Computed values

When an O atom (bonded to 1 In, 1 Ga and 2 Zn; 3.15 Å from the defect) at interstitial H (charge +1; as a hydroxyl; nearest metals Ga at 2.3 Å, Zn at 2.5 Å, Zn at 2.9 Å, In at 3.0 Å and In at 3.1 Å) in amorphous In-Ga-Zn oxide (In:Ga:Zn = 2:2:1) is calculated with DFT (r2SCAN) (remark: not checked against measurements; a learned potential made the glass; without the cell's charged background, about 0.2 eV higher per unit of positive charge; with the core hole its sign may differ), the initial-state O 1s core-level shift (CLS) from the mean O binding energy in the defect-free film is 0.23 eV and the initial-state O 1s core-level binding energy shift relative to the same atom in the defect-free structure is -0.20 eV.
We ran LC-ωPBE-D3(BJ)/SMD//B3LYP-D4 with no outer waters on C2H4N4 binding to [Ga(H2O)6]³⁺ in water (giving [Ga(C2H4N4)(H2O)5]³⁺ + H2O) (ligand, in any protonation state: 3-amino-1,2,4-triazole) (remark: the same calculation in ωB97M-V/SMD missed its lab check; the method's mean absolute error on like measurements is 8.8 log units) and found that its log10 K_assoc at T = 25 °C is 4.9.
We ran PBE0-D3(BJ)/SMD//B3LYP-D4 with 12 explicit outer waters on [NbO(OH)4(H2O)]⁻(aq) + Cl⁻(aq) + H⁺(aq) ⇌ [NbOCl(OH)3(H2O)]⁻(aq) + H2O (remark: not checked against measurements, and ωB97M-V/SMD's mean absolute error on binding constants is 1.8 log units) and found that its log_10 K (25 °C) is 3.0.
We ran r²SCAN+rVV10 on a free-standing (011) film of 8 cation layers cut from polar orthorhombic (Pca21) ZrO2 (polar axis c, with 3 HF taken up on each face per 38 Å² cell) (remark: not checked against measurements; sensitive to the arrangement of H; the k-mesh can miss a band edge) and found that its IE (positive polar face) is 6.44 eV, its VBM depth below the vacuum level of the negative polar face is 7.80 eV, its EA of the positively polarized surface is 3.11 eV, its P− surface electron affinity is 4.48 eV and its calculated E_gap (counting any surface states) is 3.3 eV.